Simulation summary

Within r²SCAN+rVV10, the (11-20)-plane 180° domain wall of wz-Al0.917Mg0.042Ti0.042N (armchair 180° wall, one random site decoration, 240 sites) is found to have a lattice constant a (of a single domain) of 3.123 Å and a lattice constant c (of a single domain) of 4.984 Å.
Within r²SCAN+rVV10, wurtzite AlN with Y on 8.33% of the cation sites ((0001) film at -2% biaxial strain, one quasi-random Al44Y4N48 cell) (remark: not checked against measurements) is found to have a lattice constant a of 3.103 Å and a lattice constant c of 5.090 Å.
Mg-doped ZnO in the planar-constrained layered hexagonal phase (50% cation substitution, dopants sequentially filling neighboring (0001) planes) (Zn24Mg24O48 supercell, zero stress) was studied in DFT (r2SCAN) (remark: not checked against measurements), where its lattice constant a equals 3.464 Å and its lattice constant c equals 4.287 Å.
a rutile TiO2/GeO2 (110) superlattice (1 and 3 cation planes in turn, stress-free, space group Pmm2, the ideal rutile cell's axes a ≤ b) was studied in DFT-LDA (remark: not checked against measurements), where its lattice constant a equals 4.434 Å, its lattice constant b equals 4.434 Å, its lattice constant c equals 2.875 Å and its volume per formula unit equals 28.27 Å³.
wz-AlN with a cation-site Sc concentration of 16.7% (film orientation (0001), +1% biaxial strain, Al40Sc8N48 simulation cell, one quasi-random structure) was studied in DFT-LDA (remark: not checked against measurements), where its lattice constant a equals 3.194 Å and its lattice constant c equals 4.901 Å.
Within r²SCAN+rVV10, Al0.67Sc0.33N, layered hexagonal, buckling suppressed by constraint, Ga dopant on 8.33% of cation sites (in-plane cell vectors of the wurtzite phase's (0001) plane scaled by -1% biaxial strain, one special quasi-random Al28Sc16Ga4N48 cell) (remark: not checked against measurements) is found to have a lattice constant a of 3.233 Å and a lattice constant c of 4.577 Å.
zinc blende Al0.67Sc0.33N co-doped with 2.08% Mg and 2.08% Hf on the cation sites (zero stress, one Al30Sc16HfMgN48 special quasirandom structure (SQS)) was studied in DFT (PBEsol) (remark: not checked against measurements), where its lattice constant a equals 4.551 Å.
perovskite (SrTiO3)_4 containing 1 Sr-site La and 1 Ti-site Al (lowest-energy arrangement identified, (001) epitaxial film, biaxial misfit strain -3%, P2, apc ≤ bpc) was studied in DFT-LDA (remark: not checked against measurements; for one orientation of the dopants), where its lattice constant a equals 3.711 Å, its lattice constant b equals 3.711 Å, its lattice constant c equals 3.939 Å, its volume per formula unit equals 54.23 Å³ and its mean bond angle at the anions that join octahedra equals 168.6 degrees.
Within DFT (PBEsol), rock salt GaN with Ti on 12.5% of the cation sites and compensating vacancies on 4.17% of the cation sites (stress-free, one quasi-random Ga40Ti6N48 cell) (remark: not checked against measurements) is found to have a lattice constant a of 4.224 Å.
the (10-10)-plane 180° domain wall of wz-Ga0.815Sc0.185N (IDB* zigzag wall, one random alloy configuration, 216-site supercell) was studied in r²SCAN+rVV10, where its lattice constant a (of a single domain) equals 3.242 Å and its lattice constant c (of a single domain) equals 5.199 Å.
Within DFT (PBEsol), Li5Ni3N3 (#189) is found to have a lattice constant a of 6.4488 Å and a lattice constant c of 3.4331 Å.
wz-GaN with a cation-site B concentration of 25% (zero stress, one Ga36B12N48 special quasirandom structure (SQS)) was studied in DFT-LDA (remark: not checked against measurements), where its lattice constant a equals 2.995 Å and its lattice constant c equals 4.926 Å.